{"formula": "ZrZnGe2", "sg": "P4/nmm", "xc": "r²SCAN", "stiffness coefficient c11 [GPa]": 216, "stiffness coefficient c12 [GPa]": 68.5, "stiffness coefficient c13 [GPa]": 74.4, "stiffness coefficient c33 [GPa]": 151, "stiffness coefficient c44 [GPa]": 75.4, "stiffness coefficient c66 [GPa]": 94.0}